Calculated properties

| Crystal | Symmetry | Functional | Formation energy [eV per atom] |
|---|---|---|---|
| monoclinic Ga7 Zn5 | #12 | DFT (r2SCAN) | 0.10 |